Computed values

formula, space group, system, functional, remark, result
Sn3BiTe4, R-3m, "(10-10) surface, 4.0 Å film", HSE06 hybrid DFT, "doubtful: the cells may differ in a second way, such as a distortion that only some of them made, so their differences needn't come from the stated change", WF 5.06 eV
AgZr2Sc2, I4/mmm, -, GGA-PBEsol, -, B0 85 GPa
Sc2PtPdGa4, Amm2, "(010) surface, 4.2 Å film", r2SCAN meta-GGA, -, density of states within about 0.2 eV of the Fermi energy 0.646 states/eV per atom
GdLuTi4Ir4, Cmmm, -, GGA-PBEsol, -, GdTi2Ir2–LuTi2Ir2 mixing energy (I4/mmm endmembers as reference) -0.068 meV per atom; Voigt-Reuss-Hill Poisson ratio ν_VRH 0.394; longitudinal sound velocity vl (polycrystalline) 4.231 km s⁻¹; vt (polycrystal) 1.769 km s⁻¹; θD from elastic constants 224.5 K
Zr5P2Se4, C2/m, "neutral native phosphorus interstitial (P(i)), 33-site supercell", r2SCAN+D3(BJ), doubtful, density of states within about 0.4 eV of the Fermi energy 0.334 states/eV per atom
RbMgCrBr6, -, "(11-20) film, about 10 Å thick, with I for the outermost Br", r2SCAN meta-GGA, -, magnetization M 0.33 Bohr magnetons per atom
YCu3P2, P-3m1, -, DFT-LDA, doubtful: it includes the strain energy of another functional's geometry, heat of formation -0.62 eV atom⁻¹
Pd2Ti, I4/mmm, "substitutional gold on the titanium site (Au(Ti)), x_Au = 11.1%", HSE06 hybrid DFT, -, density of states within about 0.4 eV of the Fermi energy 0.415 states/eV per atom